Computed values

* MgHfTi₂O₇ [C2], Cl_O (site 1 of 4), site fraction 1/21: DFT (PBEsol) total spin magnetic moment of the cell 1 μ_B, maximum local spin moment 0.362 μ_B